Simulation summary

## O6 Si2 Sn1 (space group C222), P2 order with 33% unlike pairs
PBEsol+D3(BJ) results
remark: doubtful: it includes the strain energy of another functional's geometry
total energy minus that of the C222 configuration in which 67% of pairs are unlike: 14.41 meV atom⁻¹